crystal, system, theory, "shortest interfacial C–Ru bond, adsorbate C to surface Ru [Å]", "shortest interfacial H–Ru bond, adsorbate H to surface Ru [Å]", "shortest interfacial O–Ru bond, adsorbate O to surface Ru [Å]", longest C–H bond in the adsorbed species [Å], internal C-C bond length of the adsorbate [Å], carbon–oxygen bond length in the adsorbate [Å]
CH₂CH₂OH on Ru(0001) precovered with C(CH2)3 (trimethylenemethane) at 2.9 per nm², "1.02 nm² cell, tmm: trimethylenemethane", rev-vdW-DF2, 2.19, 1.96, 2.26, 1.15, 1.52, 1.45